| Compound | Space group | System | Theory | Remark | Result |
|---|---|---|---|---|---|
| rock-salt PbSe | Fm-3m | Bi on Se's site, in the growth that favours it most, with chemical potentials relative to the elements of 0 eV for Bi and -1.33 eV for Se | r2SCAN+rVV10 with HSE06 band edges | not checked against measurements | formation energy with Fermi level at valence band top (charge -1) 1.12 eV; formation energy with Fermi level in mid gap 0.76 eV |
| porous methylated silica glass (SiCOH) containing two CH3 groups per three Si (modeled by Si₂₇C₁₈O₄₅H₅₄) | - | reaction Si-O + H2S → Si-SH + H-O of one molecule with one Si-O bond, one scissile bond of 1.61 Å selected for a low-lying transition state, with 4 O around the target Si and 2 Si around the leaving O, whose other bond is at 146° to it | transition-state theory on r2SCAN+rVV10 | not checked against measurements; the glass is a bond-switching model; rough, as the saddle's unstable mode wasn't resolved; no tunnelling or back reaction | log10 of the prefactor in s⁻¹ (including the zero-point term, 900 °C) 10.1 |